Calculated properties

According to r²SCAN shifted to the HSE06 gap, Ba3(VO)2(PO4)4 in P-1, no. 2 has a long-wavelength limit of the optical refractive index n∞ of 1.86, an electronic dielectric constant of 3.44, a real refractive index (589 nm) of 1.92, an optical birefringence (λ → ∞) of 0.057, a Δn at 589 nm of 0.091 and an Abbe no. of 16.
According to r²SCAN+rVV10 shifted to the HSE06 gap, Cs4Y3NpTe8 in R-3m, no. 166 has a long-wavelength limit of the optical refractive index n∞ of 2.44, an electronic dielectric constant of 5.94, a real refractive index (589 nm) of 2.74, an optical birefringence (λ → ∞) of 0.159, a Δn at 589 nm of 0.328 and a photon energy hν at the 1 per micron onset of direct absorption of 1.89 eV.
According to r²SCAN+rVV10 shifted to the HSE06 gap, K3TeCl in P21/m, no. 11 has a long-wavelength limit of the optical refractive index n∞ of 1.79, an electronic dielectric constant of 3.22, a real refractive index (589 nm) of 1.90, an optical birefringence (λ → ∞) of 0.046, a Δn at 589 nm of 0.070 and a photon energy hν at the 1 per micron onset of direct absorption of 2.58 eV.
At the r²SCAN shifted to the HSE06 gap level, Na5VO5 in Pbcm, no. 57 shows a long-wavelength limit of the optical refractive index n∞ of 1.73, an electronic dielectric constant of 2.99, a real refractive index (589 nm) of 1.78, an optical birefringence (λ → ∞) of 0.017, a Δn at 589 nm of 0.022 and an Abbe no. of 20.
At the r²SCAN+rVV10 shifted to the HSE06 gap level, C8H3Cl2FN2 in P21/c, no. 14 shows a long-wavelength limit of the optical refractive index n∞ of 1.90, an electronic dielectric constant of 3.62, a real refractive index (589 nm) of 1.98, an optical birefringence (λ → ∞) of 0.477, a Δn at 589 nm of 0.555 and an Abbe no. of 15.
At the r²SCAN+rVV10 shifted to the HSE06 gap level, LiC3O3N3H3Cl in R3m, no. 160 shows a long-wavelength limit of the optical refractive index n∞ of 1.65, an electronic dielectric constant of 2.72, a real refractive index (589 nm) of 1.67, an optical birefringence (λ → ∞) of 0.293, a Δn at 589 nm of 0.313 and an Abbe no. of 42.
According to r²SCAN+rVV10 shifted to the HSE06 gap, LuScS2Br2 in Pmm2 has a long-wavelength limit of the optical refractive index n∞ of 2.20, an electronic dielectric constant of 4.86, a real refractive index (589 nm) of 2.31, an optical birefringence (λ → ∞) of 0.140, a Δn at 589 nm of 0.197 and an Abbe no. of 14.
At the r²SCAN+U shifted to the HSE06 gap level, La4Co3MnO12 in P-1, no. 2 shows a long-wavelength limit of the optical refractive index n∞ of 2.98, an electronic dielectric constant of 8.91, a real refractive index (589 nm) of 2.20, an optical birefringence (λ → ∞) of 0.036, a Δn at 589 nm of 0.183 and a photon energy hν at the 1 per micron onset of direct absorption of 1.35 eV.
At the r²SCAN+rVV10 shifted to the HSE06 gap level, Rb2GeTeSe2 in C2/m, no. 12 shows a long-wavelength limit of the optical refractive index n∞ of 2.18, an electronic dielectric constant of 4.74, a real refractive index (589 nm) of 2.36, an optical birefringence (λ → ∞) of 0.260, a Δn at 589 nm of 0.378 and a photon energy hν at the 1 per micron onset of direct absorption of 2.40 eV.
According to r²SCAN+rVV10 shifted to the HSE06 gap, ZnInAlTe4 in I-4, no. 82 has a long-wavelength limit of the optical refractive index n∞ of 2.84, an electronic dielectric constant of 8.09, a real refractive index (589 nm) of 3.29, an optical birefringence (λ → ∞) of 0.067, a Δn at 589 nm of 0.165 and a photon energy hν at the 1 per micron onset of direct absorption of 2.21 eV.
At the r²SCAN shifted to the HSE06 gap level, Mg4P6N12Te in I-43m shows a long-wavelength limit of the optical refractive index n∞ of 1.96, an electronic dielectric constant of 3.84, a real refractive index (589 nm) of 2.00, an Abbe no. of 39, a photon energy hν at the 1 per micron onset of direct absorption of 6.14 eV and a calculated absorption onset relative to the band gap of 0.05 eV.
According to r²SCAN shifted to the HSE06 gap, Ba3SrGe2O8 in P-3m1, no. 164 has a long-wavelength limit of the optical refractive index n∞ of 1.80, an electronic dielectric constant of 3.26, a real refractive index (589 nm) of 1.83, an optical birefringence (λ → ∞) of 0.065, a Δn at 589 nm of 0.068 and an Abbe no. of 45.